First-principles data

| formula | symmetry | case | theory | remark | result |
|---|---|---|---|---|---|
| monoclinic HfO2 | P21/c | Ta_Hf-S_O complex, lowest-energy configuration for each charge state | HSE06 | the supercell may bias an open shell's anisotropy; not checked against measurements | rate of change of formation energy with (001) in-plane biaxial tensile strain at charge 0 -244 meV/%; formation energy change per unit tensile strain under [100] uniaxial stress, defect charge 0 -18 meV/% |
| amorphous HfO2 on amorphous Al2O3 | - | O atom (bonded to 4 Hf at 2.02 to 2.19 Å; 1.9 Å from the defect's centre; 1.6 Å into the amorphous HfO2 from the interface) at an O vacancy (charge +2; 0.5 Å into the amorphous HfO2 from the interface) in a stack | PBEsol ΔSCF on HSE06 geometries | atoms' shifts narrowly missed their lab check; one small model of the interface; includes a wider rearrangement of the stack; atoms move off their sites | O 1s XPS peak shift toward higher binding energy from the average position inside the amorphous HfO2 before the defect is introduced 1.13 eV; O 1s core-level shift in the initial-state approximation, relative to the average for atoms inside the amorphous HfO2 in the absence of the defect 0.87 eV; core-hole relaxation contribution to the O 1s chemical shift vs. the defect-free a-HfO2 interior average 0.26 eV |
| interstitial Ca solute atom in hydrogenated amorphous silicon carbonitride SiCN:H (21% H) | - | q = +2 e, Fermi level in mid-gap, arithmetic mean over the global-minimum sites of the cells | DD-PBE0 on r²SCAN geometries | not checked against measurements; the glass is a bond-switching model; the guest binds to a flaw of the glass in some cells; the glass settled further in some cells | solution energy with a gas-phase Ca atom as reference -3.76 eV |
| reaction YCl2(NiPr2)(g) + e⁻ → YCl(NiPr2)(g) + Cl⁻(g) | - | - | r²SCAN-D4//ωB97X-D3(BJ) | not checked against measurements | reaction threshold energy from thermochemistry at 0 K 1.85 eV |
| H2O + Si(OH)2(CF3)(OSiH3) → SiH3(OH) + Si(OH)3(CF3) (in water) | - | 1 molar in pure water, molecules treated as undissociated, explicit solvent omitted | DLPNO-CCSD(T)/CBS//B3LYP-D4 plus ωB97M-V/SMD solvation | checked against only a few measurements | reaction free energy at 25 °C 5.6 kJ/mol |
| SiH2(GeH3)-OH in water | - | dash indicates the target bond, before onset of attack | B3LYP-D4/C-PCM | - | distance between the central Si and the leaving O 1.669 angstrom |
| sphalerite-type AlN with 12.5% Ca occupancy of the cation sites and a compensating vacancy fraction of 4.17% on the N sites | - | zero pressure, one Al42Ca6N46 SQS | r²SCAN+rVV10 | - | cell volume normalised by the number of cation sites 22.27 Å3 |
| bare Al(111) surface | - | ordered monolayer of the phosphonic acid C12H11O3P (R-PO(OH)2 → RPO3H* + ½ H2, R = biphenyl-4-yl), molecular coverage 4.15 nm⁻², 2 per periodic cell | r²SCAN+rVV10 on rev-vdW-DF2 geometries | not checked against measurements | work function of the unfunctionalized surface 4.17 eV |
| sixfold-coordinated site on GaF3(01-12) | - | reaction Ga* + 3 F* + 3 Si(CH3)3(OCH3)(g) → Ga vacancy + Ga(OCH3)3(g) + 3 SiF(CH3)3(g) at a top Ga atom (originally bonded to 6 F), cell area 2.01 nm² | rev-vdW-DF2//r²SCAN+rVV10 | r2SCAN+rVV10 missed its lab check on which materials etch | overall reaction energy per removed atom 2.85 eV |
| clean Ir(111) surface | - | surface Ir atom (bonded to 9 Ir, and to C and Co of the adsorbate; 0.1 Å above the adsorbate-free surface's top heavy atom) beside the adsorbed product of the step CCTBA → CO* + C11H10Co2O5* (CCTBA dissociates at its Co-C bond), surface coverage 0.98 nm⁻² | r²SCAN+rVV10 | the product may have lower forms | smallest bond length d(Ir–Ir) 2.73 angstrom; upper end of the Ir–Ir bond-length range 2.81 angstrom; Ir–C bond length to the adsorbate 2.09 angstrom; Ir–Co bond length to the adsorbate 2.73 angstrom |
| amorphous In-Zn oxide (In:Zn = 1:3) | - | Zn atom (bonded to 4 O; 3.55 Å from the defect) (the lower in coupling of 2 such) at interstitial H (charge -1; as H on metal; nearest metals Zn at 1.6 Å, In at 1.9 Å, Zn at 2.7 Å, Zn at 3.0 Å and Zn at 3.1 Å) | r2SCAN | such values missed their lab check; a learned potential made the glass; usually not the lowest form at this charge | C_Q (e²qQ/h) of ⁶⁷Zn -16.1 MHz; asymmetry η_Q of the quadrupole coupling tensor 0.41 |
| amorphous In-Ga-Zn-O (In:Ga:Zn = 5:1:6) | - | In atom (bonded to 5 O; 2.89 Å from the defect) at an O vacancy (charge 0; the missing O was bonded to 3 In and 1 Zn; nearest metals Zn at 1.6 Å, In at 2.1 Å, In at 2.3 Å, In at 2.8 Å and In at 2.9 Å) | HSE06 on r²SCAN geometries | such values missed their lab check, which had only other elements; a learned potential made the glass | ¹¹⁵In quadrupolar coupling constant C_Q -163 MHz |
| the second intermediate in the aqueous oxidation of the In-P bond of In(OH)2(H2O)-PH2 (a cluster model of InP) by H2O2 | - | 1 further explicit water, etchant at 1 mol/L, multistep oxidation; at this point: with the bond whole and a new group other than water on the metal after the oxidant has split | ωB97M-V/SMD//B3LYP-D4 | - | Wiberg bond index of the In–P bond to the leaving group 0.69; IAO charge on the central In atom 1.38 e; intrinsic atomic orbital (IAO) charge of the departing phosphorus 0.86 e |
| polar orthorhombic (Pca21) Hf0.5Zr0.5O2 with Mg on 6.25% of the cation sites and compensating vacancies on 3.12% of the O sites | - | (001) film at +2% biaxial strain, one quasi-random Hf15Zr15Mg2O62 cell, uniform polarization reversal with the polar and spacer layers swapping roles | r2SCAN | the same calculation in r2SCAN+rVV10 missed its lab check; real films switch at far lower fields | E_c (intrinsic, max. path slope, forward) 24.9 MV/cm; backward intrinsic coercive field (maximum-slope estimate from the switching path) 21.1 MV/cm |
| β-Si3N4(0001) with 6.0 NH2 and 6.0 NH per nm² | - | band of the scissor of NH2 bonded to Hf and Si (3 modes per cell) at the reacting site after the step N-HfCl3* + N2H4 → N-HfCl2(NHNH2)* + HCl (earlier: HfCl4 binds at N-H and loses Cl as HCl), 1.5 nm² cell | r²SCAN+rVV10 | such values missed their lab check in r2SCAN+rVV10; the product may have lower forms | harmonic vibrational frequency (intensity-weighted average) 1565 cm-1; harmonic frequency of the deuterated isotopologue (D replacing H) 1159 cm-1 |
| bixbyite In2O3 | Ia-3 | O_i-O_i complex, charge -2, C1 symmetry, local vibrational mode: the 2nd highest of 5 | PBEsol at r²SCAN's lattice | its lab check passed, but had no case like this | ω_harm (80-site cell, 1 k-point) 695 cm-1 |
| [Bi(C2H3N3)(H2O)7]³⁺ + C2H3N3 ⇌ [Bi(C2H3N3)2(H2O)6]³⁺ + H2O in water | - | ligand, in any protonation state: 1,2,4-triazole | PBE0-D3(BJ)/SMD//B3LYP-D4 with 12 explicit outer waters | the same calculation in ωB97M-V/SMD missed its lab check; the method's mean absolute error on like measurements is 3.3 log units | log₁₀ K_bind (25 °C) 1.4 |
| Al2Au | Fm-3m | P trapped at a vacancy of Al, P coordinated by 4 Au and 6 Al | r2SCAN | rough, from a coarse k-mesh | relaxation volume -3.2 Å3 |
| the reaction SiH3N(CH3)2* → SiH2N(CH3)2* + H* on Si-terminated C54-TiSi2(111) precovered with 3.9 (Cp) per nm² | - | 1.82 nm² cell | RPBE//rev-vdW-DF2 | the layer has a lower arrangement that the search missed; getting through the layer probably has a higher barrier | E_a,app (from the gas-phase reactant) 1.81 eV |
| hydroxyl-terminated α-Al2O3(0001) at a bridging OH coverage of 15.3 nm⁻² | - | N atom (in a molecule with no bond to the surface; bonded to H, N and C; donating an H bond to O) of intact adsorbed benzotriazole, surface coverage 0.73 nm⁻² | PBEsol ΔSCF on r²SCAN+rVV10 geometries | its lab check passed, but had no case like this | N 1s core ionization energy (relative to the vacuum level of the surface with no adsorbate, calibrated using one experimental peak) 405.18 eV |
| reaction Mo(PF3)* → Mo* + PF3* on Si-terminated hexagonal MoSi2(10-11) | - | - | RPBE//rev-vdW-DF2 | only an estimate, as no saddle converged | forward barrier E_a,fwd, referenced to the adsorbed reactant 1.03 eV |
| reaction Ru(Me-amd)2(CO)2* → Ru(CH3NC(CH3)NCH2)(Me-amd)(CO)2* + H* on Ru(10-15) precovered with 5.9 Si per nm² | - | 1.69 nm² cell, Me-amd: N,N'-dimethylacetamidinate | rev-vdW-DF2 | this method missed its lab check on clean surfaces' barriers; it binds differently on the clean surface | change in apparent activation energy relative to the clean surface, both measured from the gas phase 3.17 eV |
| Al(C2H5)2Cl adsorbed on Al/Rh-terminated RhAl(110) | - | - | optB88-vdW//rev-vdW-DF2 | the same calculation in rev-vdW-DF2 missed its lab check on binding energies | adsorption Gibbs free energy ΔG_ads(T, p) at T = 300 °C and p = 10 Pa, harmonic approximation -0.05 eV; adsorption Gibbs free energy ΔG_ads(T, p) at T = 400 °C and p = 10 Pa, harmonic approximation 0.23 eV |
| SiH2(NEt2)2 adsorbed on bare InP(110) | - | molecular adsorption, coverage 0.51 nm⁻² | r²SCAN+rVV10 | - | substrate deformation energy E_def,sub 0.26 eV; deformation energy of the adsorbate 0.35 eV; interaction energy between the deformed adsorbate and the deformed surface -1.84 eV; E_ads,nl (nonlocal dispersion part of the adsorption energy) -0.62 eV |